Calculated properties

formula	space group	theory	surface formation energy [J m-2]
(0001)-oriented PdHf4C3 surface	No. 166	r²SCAN	1.7